* ErOF (R-3m): DFT-PBEsol maximum local spin moment 2.868 μ_B